DFT results

At the r²SCAN level, Y₂VCoSi₂C in Cm, no. 8 shows a volume of 16.1 Å³ per atom.